First-principles data

CaAg2SiSe4 (I222, #23), (100) facet, 3.5 Å thick layer | HISS | ionization energy 6.67 eV
Mg2CdZnSe4 (Cm, #8), (010) facet, 6.3 Å thick layer | HSE06 | surface energy σ 0.39 J m-2
Cu2MoSe4 (P-42m), sheet, 1 layer | r2SCAN+rVV10 | ionization energy 5.45 eV
Rb2AgNbS4 (Fddd, #70), (010) facet, 13.5 Å thick layer | rev-vdW-DF2 (remark: doubtful: it includes the strain energy of another functional's geometry) | surface energy σ 0.29 J m-2
Cs3Cl2Br (P-3m1, #164), O replacing Cl (O_Cl), 1 of 8 replaced | HSE06 | computed HOMO-LUMO gap 3.570 eV | total spin magnetic moment of the cell 1 Bohr magnetons | maximum site-projected spin moment 0.972 Bohr magnetons
L10 CoPt (P4/mmm), Sn substituting for Pt, 1 in 16 | r2SCAN+rVV10 | ΔE_sub 0.46 eV
ZrH2S2 (C2/m, #12) | rev-vdW-DF2 | volume per atom 19.9 Å3/atom
RaBe2P2 (I4/mmm), (100) surface, 7.5 Å film | HSE06 | mean nearest-neighbour distance 2.386 angstrom | slab thickness between the outermost nuclei 5.908 angstrom | shortest interatomic distance 2.114 angstrom
strontium orthogermanate (Fddd, #70), (010) facet, 10.4 Å thick layer | optB86b-vdW | EA 2.75 eV
hafnium dioxide (Pca21, #29) | r²SCAN | lattice constant a 5.223 angstrom | b lattice parameter 5.009 angstrom | length of lattice vector c 5.037 angstrom
BaCaGe (Pnma, #62), (100) facet, 8.5 Å thick layer | PET-MAD-S 1.6 (machine-learned potential) | surface energy σ 0.85 J m-2
Ba3SnN (P63/mmc), (11-20) surface, 11.3 Å film | vdW-DF3-opt2 | computed energy band gap 0.00 eV
Na3Ba3AsSb2, (10-10)-oriented film, ca. 7 Å thick, in the ordered crystal's own setting | GGA-PBEsol | computed energy band gap 0.31 eV
Cr3Si-type Nb3Si, Sb replacing Nb (Sb_Nb), 1 of 24 replaced | optB86b-vdW (remark: doubtful: it includes the strain energy of another functional's geometry) | ΔE_sub 0.55 eV
In2Ga3AsSb4 (Imm2, #44), neutral Ga-on-In antisite defect (Ga_In) (next to 2 As and 2 Sb), vs. pure elements, 30 atoms/cell | GGA-PBEsol | E_f -0.11 eV
Ga2Al4AsSb5 (Pmm2, #25), Ge replacing Ga (Ge_Ga), 1 of 8 replaced | LAK (remark: doubtful) | total spin magnetic moment of the cell 0.257 Bohr magnetons | maximum site-projected spin moment 0.045 Bohr magnetons
Ta2NbSi2 (P4/mbm, #127), (100) facet, 10.0 Å thick layer | GGA-PBEsol | surface energy σ 2.71 J m-2
B2 VRu, (110) facet, 8.4 Å thick layer | GGA-PBEsol | computed energy band gap 0.00 eV; vs experiment: bulk VRu (CsCl type, Pm-3m): band gap 0 eV (a metal, no gap)
L12-ordered Au3Cu, As replacing Au (As_Au), 1 of 24 replaced | HSE06 (remark: doubtful) | density of states within about 0.4 eV of the Fermi energy 0.271 states/eV per atom
PdNiCu (I4mm) | GGA-PBEsol | density of states within about 0.2 eV of the Fermi energy 1.357 states/eV per atom | average electron speed at the Fermi level 2.558 10⁵ m/s | degree of spin polarisation around EF -63.38 % | isotropic shear modulus μ (Hill approximation) 67.25 GPa | polycrystalline Young's modulus (Hill) 181.1 GPa | second-order elastic constant C11 294.6 GPa
ZrCoSi (Pnma, #62), (001) facet, 7.0 Å thick layer | GGA-PBEsol | workfunction 3.56 eV
Ta3CN2 (P-6m2, #187), O replacing N (O_N) (site 1 of 2), 1 of 16 replaced | GGA-PBEsol | ΔE_sub -1.39 eV
InYAl2N4 (P3m1), neutral Y vacancy, under +3% of biaxial strain in the (0001) plane (on the ordered crystal's own axes), 32-atom cell | GGA-PBEsol (remark: doubtful) | total spin magnetic moment of the cell 3.006 Bohr magnetons
Ba2RuAlO6 (R-3m) | r²SCAN (remark: not the ground state) | lattice constant a 5.690 angstrom | length of lattice vector c 27.96 angstrom
TaW3S7Te (P1), neutral S vacancy (site 4 of 7), 24-atom cell, from the pure elements | vdW-DF3-opt2 (remark: doubtful: it includes the strain energy of another functional's geometry) | E_f 3.38 eV
NiBi2F8 (C2/m), sheet, 2 layers | HSE06 (remark: not the ground state) | magnetic moment per atom 0.18 Bohr magnetons per atom
Zr3PdCu2Al3 (P31m, #157), neutral Zr-on-Al antisite defect (Zr_Al), 27-site supercell | r²SCAN | density of states within about 0.4 eV of the Fermi energy 0.555 states/eV per atom
TiVO4 (Pmma, #51) | GGA-PBEsol | volume per atom 10.9 Å3/atom
Ti10VSb5 (C2, #5), neutral vacancy on the Ti sublattice (v_Ti) (15-fold site), vs. pure elements, 32 atoms/cell | HSE06 (remark: doubtful: it includes the strain energy of another functional's geometry) | E_f 2.15 eV
nickel diantimonide (Pa-3, #205), (001) facet, 9.3 Å thick layer | HSE06 | workfunction 4.31 eV
SnGeSe4 (P21/m, #11), freestanding sheet, number of layers: 1 | HSE06+D3 | energy of cleavage 0.22 J m-2
NbRhNi2 (Pmmn, #59), Pd replacing Rh (Pd_Rh), 1 of 8 replaced | HSEsol | density of states within about 0.4 eV of the Fermi energy 0.376 states/eV per atom